Formula	Functional	Remark	Zone-center LO phonon frequency [cm^-1]
chalcostibite CuSbS$_{2}$	DFT (r2SCAN)	the highest of several in any direction	346